formula & system & theory & remark & core-level F 1s binding-energy shift (relative to F bonded to Si in gaseous SiF2) [eV] \\
\hline
amorphous HfO2 with 6.7 OH per nm² & F atom (bonded to Si, and to Hf of the surface) of intact adsorbed SiF2, coverage 0.84 per nm² & HSE06 ΔSCF on r²SCAN+rVV10 geometries & not checked against measurements; one small patch, and a learned potential made the glass & -2.83 \\